Simulation summary

We ran rev-vdW-DF2//r2SCAN+rVV10 on the ligand transfer O* + SOBr2 → O-SOBr* + Br*, which hands Br to a top Si atom (originally bonded to 4 O) on amorphous SiO$_{2}$ with 1.4 free OH per nm² (A = 1.45 nm² per surface cell) (remark: not checked against measurements; one patch of a glass that a learned potential made; the site is in a strained three-membered ring; the surface is metastable, as it has a lower form) and found that its pre-reaction adsorption energy, negative for a bound state is -0.70 eV and its reaction energy ΔE$_{r}$ from the isolated reactants to the product is -0.70 eV.